[a collision-limit estimate on CCSD(T)//PBE0-D3(BJ)] gas-phase reaction Ru(Me-amd)2(CO)2 → Ru(Me-amd)2(CO) + CO, Me-amd: N,N'-dimethylacetamidinato (remark: not checked against measurements): log10 of an upper bound on the high-pressure rate constant in s⁻¹ (200 °C) = -0.8, log10 of an upper bound on the high-pressure rate constant in s⁻¹ (300 °C) = 2.5
[hybrid DFT (HSE06)] zincblende BN, chromium at the boron position, charge -2, spin 5/2, about Td symmetry, nucleus: N with 4 B at 1.53 to 1.58 Å, 4.0 Å from the atom with the most spin, mean of 12 alike: principal ¹⁴N hyperfine value (smallest in size) = 1.84 MHz, principal ¹⁴N hyperfine value (middle in size) = 1.86 MHz, principal ¹⁴N hyperfine value (largest in size) = 2.29 MHz, core-polarization part of the isotropic ¹⁴N hyperfine coupling = -0.04 MHz